Simulation summary

Formula & Space group & System & Functional & Remark & Work function [eV] \\
\hline
Ni2P2S3Te3 & Cm & nanosheet, 2 ML & rev-vdW-DF2 & doubtful & 4.9 \\